Simulation summary

## Sn5Si3 (P-43m)
PW91 results
remark: doubtful: it includes the strain energy of another functional's geometry
ΔE_mix vs. Fd-3m Si and Fd-3m Sn: 144.5 meV atom⁻¹